Calculated properties

| Formula | Method | Elastic modulus C33 [GPa] | Elastic modulus C44 [GPa] | Elastic modulus C66 [GPa] |
|---|---|---|---|---|
| rock salt ytterbium monotelluride | r²SCAN+rVV10 | 121 | 22.3 | 22.3 |